Simulation summary

* beta-tin(100) surface [I4_1/amd], 14.6 Å thin film: optB86b-vdW (remark: doubtful: it includes the strain energy of another functional's geometry) surface energy σ 0.61 J/m2 [observed: Sn (I41/amd): mean surface energy = 0.69 J/m²]
* Co [Fd-3m], (001) surface, 4.3 Å film: DFT-PBE surface energy σ 2.44 J/m2 [observed: Co (phase not stated): mean surface energy = 2.282 J/m² (high temperature, printed temperature unit doubtful)]
* cubic Ag2O [Pn-3m], (111) surface, 5.6 Å film: DFT-r2SCAN surface energy σ 0.67 J/m2
* tetragonal As1 Li1 Mn1(100) surface [P4/nmm], 9.6 Å thin film: MACE-MPA-0 (machine-learned potential) (remark: not the ground state) surface energy σ 0.64 J/m2
* Ta [Im-3m], (110) surface, 9.3 Å film: EAM (force field) surface energy σ 1.97 J/m2 [observed: Ta (Im-3m): mean surface energy = 2.5 J/m² (solid-vapor, at the melting point)]
* ilmenite nickel(II) titanate(0001) surface [R-3], 4.6 Å thin film: PBEsol+U (remark: doubtful: it includes the strain energy of another functional's geometry) surface energy σ 2.19 J/m2
* orthorhombic O4 Ru1 V1(010) surface [Cmmm], 6.6 Å thin film: DFT-PBEsol surface energy σ 0.70 J/m2
* GeSnO4 [P21/c], (001) surface, 10.3 Å film: PBE+D3 (remark: doubtful: it includes the strain energy of another functional's geometry) surface energy σ 1.57 J/m2
* monoclinic hafnium titanate (HfTiO4) [P2_1], (001) surface, 15.2 Å thin film: SevenNet-l3i5+D3(BJ) (machine-learned potential) surface energy σ 2.69 J/m2
* orthorhombic Al2 Ga2 N3 P1(110) surface [Fmm2], 4.8 Å thin film: DFT-PBE surface energy σ 1.65 J/m2
* trigonal Al2 As1 Bi1(11-20) surface [P3m1], 6.4 Å thin film: AM05 (remark: doubtful: it includes the strain energy of another functional's geometry) surface energy σ 0.46 J/m2
* tetragonal scheelite BVO(001) surface [I4_1/a], 5.8 Å thin film: DFT-PBE (remark: doubtful: it includes the strain energy of another functional's geometry) surface energy σ 0.30 J/m2